* SiBr4 adsorbed on bare Mo(110), coverage 0.89 per nm², reacted: split into SiBr (on Mo) and 3 × Br (on Mo), 3 Br-Si bonds opened: vdW-DF2 (remark: the same calculation in r2SCAN+rVV10 missed its lab check) adsorption energy of the reacted state relative to the gas-phase molecule (negative if exothermic) -5.44 eV
* α-Al2O3 in R-3c, interstitial K, in the growth that favours it most, with chemical potentials relative to the elements of -0.57 eV for K: r²SCAN with HSE06 band edges (remark: a lower state may be missing; not checked against measurements) E_f(q = +1, E_F = E_VBM) 6.07 eV, E_f(q = -1, E_F = E_VBM) 21.66 eV, energy of defect formation with the Fermi level at the gap centre 10.13 eV
* amorphous InGaZnO4 with a low mass density of 5.53 g cm⁻³, O atom (bonded to 1 Ga and 3 Zn; 2.80 Å from the defect) at an O vacancy holding one H (charge -1; as H on metal; the missing O was bonded to 1 In, 1 Ga and 1 Zn; nearest metals Ga at 1.8 Å, Zn at 1.9 Å, In at 2.6 Å, Ga at 2.8 Å and Ga at 3.4 Å): r2SCAN (remark: such values missed their lab check; a learned potential made the glass; metals trap two of the electrons, and in HSE06 such forms are almost never as stable as charge +1) nuclear quadrupole coupling constant C_Q of ¹⁷O -2.19 MHz, quadrupole asymmetry parameter η 0.33
* Al(CH3)2F(ads) → Al(CH3)F(ads) + CH3(ads) on RuAl(100) with Al termination: rev-vdW-DF2 (remark: this method missed its lab check; the saddle has no imaginary mode on a rigid slab) forward barrier E_a,fwd, referenced to the adsorbed reactant 0.70 eV, apparent activation energy relative to the gas-phase reactant -1.21 eV
* splitting of adsorbed SiF3N(CH3)2 into adsorbed SiF2N(CH3)2 and one fluorine adatom on the silicon-terminated (10-11) plane of hexagonal MoSi2: harmonic transition-state theory on optB88-vdW//rev-vdW-DF2 (remark: the same calculation in rev-vdW-DF2 missed its lab check on barriers) log10 of the rate constant of the forward reaction in s⁻¹ at 200 °C -0.7, log10 of the rate constant of the forward reaction in s⁻¹ at 300 °C 1.3, log10 of the rate constant of the forward reaction in s⁻¹ at 400 °C 2.6, log10 of the reverse rate constant in s⁻¹ at 300 °C, per site at unit coverages -1.4, log10 of the reaction probability per incident gas molecule at 300 °C -10.5
* gaseous HfHF3⁺, doublet, cation of: trifluorohydridohafnium: ωB97X-D3(BJ) Hirshfeld charge q(Hf) 1.34 e, Hirshfeld charge q(H) 0.22 e, Hirshfeld net atomic charge on each fluorine -0.19 e, spin population (Hirshfeld) of the hafnium atom 0.24, spin population (Hirshfeld) of the hydrogen atom 0.76, Hirshfeld spin population on each F atom 0.00
* Zr4Al3 in #191, Al_Zr–Zr_i complex, most stable of the geometries considered: PBEsol + dilute-defect thermodynamics with r²SCAN vibrations (remark: not checked against measurements) log10 of the equilibrium defect concentration per lattice site at 400 °C in the stoichiometric crystal -28.3, log10 c_eq (per lattice site) at 400 °C, Al-rich by 0.2 at.% -24.4, log10 c_eq (per lattice site) at 400 °C, Zr-rich by 0.2 at.% -32.3
* gaseous AlCl2(StBu), name: (tert-butanethiolato)dichloroaluminium: binary-encounter-Bethe (BEB) theory on Hartree-Fock orbitals with an ωB97M-V threshold (remark: not checked against measurements) electron-impact ionization rate constant (Maxwellian EEDF, T_e = 2 eV) 4.3e-16 m³/s, electron-impact ionization rate constant (Maxwellian EEDF, T_e = 3 eV) 3.9e-15 m³/s, electron-impact ionization rate constant (Maxwellian EEDF, T_e = 5 eV) 2.7e-14 m³/s, electron-impact ionization rate constant (Maxwellian EEDF, T_e = 10 eV) 1.5e-13 m³/s
* HfO2 on In3GaZn2O8 (both amorphous), O atom (bonded to 1 Ga at 1.91 Å, 1 Hf at 2.09 Å and 2 In at 2.16 to 2.33 Å; 2.2 Å from the defect's centre; 1.1 Å into the amorphous In3GaZn2O8 from the interface) at an O vacancy (charge +2; 1.6 Å into the amorphous In3GaZn2O8 from the interface) in a stack: r²SCAN ΔSCF on HSE06 geometries (remark: atoms' shifts narrowly missed their lab check; one small model of the interface; includes a wider rearrangement of the stack) O 1s chemical shift relative to the same atom in the absence of the defect 0.91 eV
* (0001) surface of LaF3, reaction La* + 3 F* + 2 Hhfac(g) → La vacancy + LaF(hfac)2(g) + 2 HF(g) at a top La atom (originally bonded to 9 F), periodic surface cell, 1.33 nm² in area: RPBE//r²SCAN+rVV10 (remark: r2SCAN+rVV10 missed its lab check on which materials etch) energy change of the overall reaction per etched atom 2.55 eV
* clean Cu(111), RuO4 adsorbed, 0.88 nm² of surface per supercell: rev-vdW-DF2//r²SCAN+rVV10 (remark: this method missed its lab check on desorption) adsorption energy of the intact molecule, negative when bound -2.58 eV
* anatase TiO2 with 1 Mg for Ti and 1 O vacancy in 16 formula units, lowest arrangement found, stress-free, space group Pm, the ideal anatase cell's axes a ≤ b: LDA (remark: not checked against measurements) a-axis length 3.732 angstrom, length of lattice vector b 3.762 angstrom, lattice parameter c 9.589 angstrom, unit-cell volume per formula unit (V/Z) 33.66 Å^3, maximum lattice angle deviation from 90° 0.3 degrees
* bare W(110), reaction HfCp(NMe2)3 → C11H22HfN3* + H* (by C-H scission; HfCp(NMe2)3 = (cyclopentadienyl)tris(dimethylamido)hafnium) at a full inhibitor layer of pyrrole (bound by pyrrole → C4H4N* + ½ H2; 4.7 per nm²), 1.48 nm² cell: r²SCAN+rVV10 (remark: not checked against measurements; a product has no bond to the surface, and might desorb) reaction energy from the separated reactants to the adsorbed products -0.18 eV
* amorphous InGaZnO_x (In/Ga/Zn molar ratio 1/4/1), Ga atom (neighbours O at 1.86, 1.86, 1.93, 1.95 and 1.98 Å; nearest metal In at 2.99 Å; 2.12 Å from the defect) at an O vacancy (charge +1; the missing O was bonded to 1 In and 3 Ga; nearest metals Ga at 1.8 Å, Ga at 2.1 Å, Ga at 2.5 Å, In at 2.5 Å and Ga at 3.2 Å): HSE06 on r²SCAN geometries (remark: not checked against measurements; a learned potential made the glass; this method's Ga and In couplings were 30 to 70% too small in two measured radicals; the isotropic part lacks core polarization; this form is never the stable one in HSE06) a_iso for ⁶⁹Ga 4.7 MHz, smallest-magnitude principal component of the ⁶⁹Ga HFC tensor 0.8 MHz, ⁶⁹Ga hyperfine principal value (intermediate in magnitude) 1.3 MHz, principal ⁶⁹Ga hyperfine coupling constant of largest magnitude 11.8 MHz
* am-In2O3, O atom (bonded to 4 In at 2.06 to 2.41 Å), defect-free quenched configuration #1: r²SCAN with semicore states (remark: such values missed their lab check; a learned potential made the glass) nuclear quadrupole coupling constant C_Q of ¹⁷O -1.74 MHz
* amorphous In-Ga oxide (In:Ga = 1:1), O atom (bonded to 1 In and 2 Ga at 1.83 to 2.07 Å), defect-free, quenched sample 2: r²SCAN with semicore states (remark: such values missed their lab check; a learned potential made the glass) nuclear quadrupole coupling constant C_Q of ¹⁷O 5.71 MHz